formula & space group & functional & remark & result \\
\hline
Ir$_2$NiSn & P4/mmm, #123 & optB88-vdW & without LO-TO splitting & top optical phonon 212 cm-1 \\
Cd$_3$Zn$_3$S$_2$Se$_4$ & Pm, #6 & DFT-r2SCAN & - & energy of formation -0.80 eV/atom \\